Computed values

Q: What does r2SCAN give for the (101) surface of Ti3Ta2C4 (C2/m)?
A: The surface formation energy is 2.2 J m-2.